Simulation summary

PBEsol gives Zn$_6$Se$_4$TeS (C222, no. 21) a mean S–neighbor distance (4 nearest neighbors) of 2.347 Å. HSE06 gives CuInTeS (Cc) a mean S–neighbor distance (4 nearest neighbors) of 2.430 Å and a mean Te–neighbor distance (4 nearest neighbors) of 2.709 Å. r2SCAN gives AgHg2GaSe2S2 (Fmm2) a mean S–neighbor distance (4 nearest neighbors) of 2.508 Å. HSE06 gives Sn$_4$Hg$_2$SeS$_2$Te$_3$ (Pm, no. 6) a mean S–neighbor distance (4 nearest neighbors) of 2.801 Å and a mean Se–neighbor distance (4 nearest neighbors) of 2.833 Å.